According to LDA on r2SCAN+rVV10 geometries, a freestanding corundum-type Al$_{2}$O$_{3}$ (α phase, R$\bar{3}$c) nanosheet with (0001) faces and a thickness of 7 cation layers (indexed on a 4.8 × 4.8 × 13.0 Å cell, 2×2 cell, bare, doped with 2 N for O and 1 O vacancy per 78 Å² cell, dopants in the outermost cation layer) (remark: the same calculation in r2SCAN+rVV10 missed its lab check) has an E$_{seg}$ relative to the film center (negative favors segregation) of -0.567 eV per N.
According to one-shot HSE06 on r2SCAN+rVV10 orbitals and geometries, a free-standing (001) slab of polar orthorhombic (Pca21) ZrO$_{2}$ with 6 cation layers (polar axis c, 1×2 cell, with 2 × (OH⁻ added on the positive face and H⁺ added on the negative face), doped with 1 N for O and 1 F for O per 53 Å² cell, dopants in the outermost cation layer at the polarization's negative face) (remark: the same calculation in r2SCAN+rVV10 missed its lab check) has an E$_{seg}$ relative to the film center (negative favors segregation) of -1.486 eV per N.